{"compound": "Nb₂CrFe₃", "space_group": "P6₃/mmc", "method": "PBEsol", "D(E) averaged from about 0.4 eV below to about 0.4 eV above EF [states/eV per atom]": 1.352, "electron spin polarization in an energy window around EF [%]": -11.34, "Hill-averaged shear modulus GH [GPa]": 99.60, "E_VRH [GPa]": 263.5, "C11 [GPa]": 401.9, "C12 [GPa]": 191.1}
{"compound": "As₂O₃", "space_group": "P2₁", "system": "2D form, 1-layer", "method": "r²SCAN+D3(BJ)-ATM", "heat of formation [eV atom⁻¹]": -1.22}
{"compound": "TlTaF6", "space_group": "R-3m", "method": "r²SCAN", "conduction-band effective mass [mₑ]": 2.35}
{"compound": "Ba₃Ga₄Si₂", "space_group": "C2/m", "system": "neutral Si monovacancy (V_Si), 27-atom simulation cell", "method": "HSE06", "D(E) averaged from about 0.4 eV below to about 0.4 eV above EF [states/eV per atom]": 0.428}
{"compound": "Sn₂Se₃", "space_group": "P-3m1", "method": "rVV10", "D(E) averaged from about 0.2 eV below to about 0.2 eV above EF [states/eV per atom]": 0.458, "Hill-averaged shear modulus GH [GPa]": 13.63, "E_VRH [GPa]": 36.82, "C11 [GPa]": 69.38, "C12 [GPa]": 29.12, "C13 [GPa]": 29.28}
{"compound": "ordered Si₀.₅Sn₀.₅", "space_group": "Pm", "system": "Bi dopant on a Sn site (Bi_Sn) (site 3 of 6), 1-in-12 replacement", "method": "HSE06", "calculated energy separation between the highest filled and lowest empty states [eV]": 0.000}
{"compound": "CoNi₄ (100)", "space_group": "C2/m", "system": "3.5 Å thick", "method": "MEAM (force field)", "surface formation energy [J/m^2]": 1.99}
{"compound": "Hf₂SnSe₆", "space_group": "P-31m", "system": "2D form, 1-layer", "method": "HSE12", "calculated Eg^dir [eV]": 1.748}